Simulation summary

strontium nickelate in P6_3mc, #186, (10-10) facet, 13.9 Å thick film | r²SCAN | ionization energy 4.5 eV
YSI in Pmmn, #59, nanosheet, 1-layer | mTASK | ionization energy 7.3 eV
AsP5 in Cm, #8, nanosheet, 3 monolayers | sX-LDA (remark: doubtful) | ionization energy 5.2 eV
Mg2MnCl6, sheet | vdW-DF-cx | ionization energy 6.5 eV
Sb4SSeTe4 in Cm, #8, nanosheet, 1-layer | rev-vdW-DF2 (remark: doubtful) | ionization energy 5.1 eV
Bi2S2Te in R3m, #160, nanosheet, 1-layer | rev-vdW-DF2 (remark: doubtful) | ionization energy 6.5 eV
InGa2As2Sb in I-4m2, #119, (100) facet, 6.3 Å thick film | optPBE-vdW | ionization energy 4.8 eV
RbKCaH4 in I4mm, #107, (100) facet, 6.6 Å thick film | PBEsol | ionization energy 3.8 eV
GeSi4 in I4_1/amd, #141, (001) facet, d_slab = 6.8 Å, hydrogen termination | LAK | ionization energy 5.5 eV
AuBiO2 in P2_1/m, #11, (001) facet, 11.8 Å thick film | r²SCAN+D3(BJ) | ionization energy 4.9 eV
LiTiSi2O6 pyroxene, (110) facet, 12.6 Å thick film | HSEsol | ionization energy 5.0 eV
SrGe2I6, neutral I monovacancy (V_I) (next to 3 Ge) in a sheet, 27-atom supercell | HSE12s | ionization energy 4.8 eV